Simulation summary

TaO2(110)/BAs(111)A stack, fit 3 by r2SCAN+rVV10 -> shortest nearest-neighbour distance across the interface 1.42 angstrom, interfacial dipole 0.170 eV
SrRuO3(010)/BeTe(100) stack, fit 2 by r2SCAN+rVV10 -> shortest nearest-neighbour distance across the interface 1.47 angstrom, interfacial dipole -0.432 eV
tetragonal MoO2(101)/BaF2(111) stack by r2SCAN+rVV10 -> shortest nearest-neighbour distance across the interface 2.06 angstrom, interfacial dipole 0.928 eV
hexagonal Co(10-11)/CaSb2O6(11-20) stack by r2SCAN+rVV10 -> shortest nearest-neighbour distance across the interface 1.86 angstrom, interfacial dipole -0.412 eV
IrGe(001)/CaS(100) stack by r2SCAN+rVV10 -> shortest nearest-neighbour distance across the interface 2.48 angstrom, interfacial dipole 1.55 eV
Pm-3m Ti3AlN(100) on Fd-3m MgAl2O4(100) by r2SCAN+rVV10 -> shortest nearest-neighbour distance across the interface 1.87 angstrom
TiSi2(010) (Cmcm)/hexagonal GaN(10-10) stack by r2SCAN+rVV10 -> shortest nearest-neighbour distance across the interface 1.82 angstrom, interfacial dipole -0.294 eV
NaTlO2(10-14)/trigonal SiO2(01-11) stack by r2SCAN+rVV10 -> shortest nearest-neighbour distance across the interface 1.60 angstrom
LaCu2(10-10)/BaSnO3(110) stack, fit 2 by r2SCAN+rVV10 -> shortest nearest-neighbour distance across the interface 2.13 angstrom, interfacial dipole -1.69 eV
NiAl(111)/CaSb2O6(10-11) stack by r2SCAN+rVV10 -> shortest nearest-neighbour distance across the interface 1.75 angstrom, interfacial dipole -0.179 eV
Fm-3m Au(111) on R-3c InF3(01-12), fit 2 by r2SCAN+rVV10 -> shortest nearest-neighbour distance across the interface 2.44 angstrom
Ag(100)/SrHfO3(010) stack by r2SCAN+rVV10 -> shortest nearest-neighbour distance across the interface 2.36 angstrom, interfacial dipole 0.973 eV
Ir(111)/tetragonal GeO2(100) stack by r2SCAN+rVV10 -> shortest nearest-neighbour distance across the interface 2.02 angstrom, interfacial dipole -0.916 eV
Fm-3m Ag(110) on Ia-3 In2O3(110) by r2SCAN+rVV10 -> shortest nearest-neighbour distance across the interface 2.28 angstrom, interfacial dipole -0.304 eV
SrPd2(100)/Cu3NbSe4(100) stack by r2SCAN+rVV10 -> shortest nearest-neighbour distance across the interface 2.40 angstrom, interfacial dipole -0.673 eV
ScS(100)/cubic ZnS(100) stack, fit 2 by r2SCAN+rVV10 -> shortest nearest-neighbour distance across the interface 2.60 angstrom, interfacial dipole -0.737 eV
hexagonal NbN(10-11)/RuGa2(111) stack by r2SCAN+rVV10 -> shortest nearest-neighbour distance across the interface 2.04 angstrom, interfacial dipole -0.600 eV
Ti3AlN(111)/GaF3(0001) stack, fit 2 by r2SCAN+rVV10 -> shortest nearest-neighbour distance across the interface 1.88 angstrom, interfacial dipole -2.69 eV
ErAs(100)/SrTiO3(100) stack by r2SCAN+rVV10 -> shortest nearest-neighbour distance across the interface 2.56 angstrom, interfacial dipole -0.0119 eV
RuAl(110)/TiO2(101) (I41/amd) stack by r2SCAN+rVV10 -> shortest nearest-neighbour distance across the interface 1.84 angstrom, interfacial dipole -0.358 eV
hexagonal Co(10-10)/NdOBr(001) stack by r2SCAN+rVV10 -> shortest nearest-neighbour distance across the interface 2.55 angstrom, interfacial dipole 1.20 eV
Ag(100)/cubic CuI(110) stack by r2SCAN+rVV10 -> shortest nearest-neighbour distance across the interface 2.63 angstrom, interfacial dipole -0.191 eV
body-centered cubic W(110)/YPO4(110) stack by r2SCAN+rVV10 -> shortest nearest-neighbour distance across the interface 2.14 angstrom, interfacial dipole 1.04 eV
WN(10-10)/t-ZrO2(100) stack, fit 4 by r2SCAN+rVV10 -> shortest nearest-neighbour distance across the interface 1.78 angstrom, interfacial dipole 1.16 eV